DFT results

A neutral Ag-on-In antisite (next to 3 Ag and 6 In) in Au3Ag3In2 (P3m1) (32-atom supercell, referenced to the pure elements) was studied in TM (remark: doubtful: it includes the strain energy of another functional's geometry), where its defect formation enthalpy ΔHf equals -0.28 eV. Within PBEsol, a neutral Cd vacancy in CdZn3Se2Te2 (Pmm2) (32-atom cell, from the pure elements) is found to have a defect formation enthalpy ΔHf of 2.16 eV.